Within r2SCAN, hcp-Ru STGB (11-21)[1-100] with Ge solute (solute concentration at the boundary of 1 atom/0.84 nm²) (remark: this method missed its lab check) is found to have a solute segregation energy to the lowest-energy site from a substitutional site in bulk Ru (negative if bound) of -0.72 eV. Mo at the coincidence interface of Ru(0001) with TiN(001) (substituting for Ru 1.0 Å from the interface plane, one solute atom per 1.01 nm², matched at 16:11 surface cells, rotated by 4.3°, TiN strained by 3.1% and -0.2%) was studied in r2SCAN (remark: not checked against measurements; an idealized interface, with no sites tried inside the TiN), where its E_seg relative to a substitutional site in bulk Ru (negative if bound) equals -0.26 eV. Within r2SCAN, iron at the coincidence interface joining Ru(0001) to β-Si3N4(0001) (solute on an Ru site 3.1 Å from the interface, one per 1.58 nm², 25:3 cell match, 30° rotation, Si3N4 strain 2.6% and 2.6%) (remark: not checked against measurements; an idealized interface, with no sites tried inside the Si3N4) is found to have an E_seg relative to a substitutional site in bulk Ru (negative if bound) of -0.14 eV.